formula; symmetry; system; functional; remark; result
LaYAl2O6; R32; biaxial ε∥ = +2%, (0001) plane; GGA-PBEsol; -; hole mass (harmonic mean over directions) 0.958 m_e
PbGe2SiO8; P3m1; -; GGA-PBEsol; -; electron effective mass 0.41 m_e
β-Ge3N4; -; input structure in space group P63/m; WC; doubtful: it includes the strain energy of another functional's geometry; energy relative to the P31c structure 1.55 meV/atom
Hf2Ni2GeSi; Pmn2_1; -; GGA-PBE; doubtful: it includes the strain energy of another functional's geometry; formation energy -0.8 eV/atom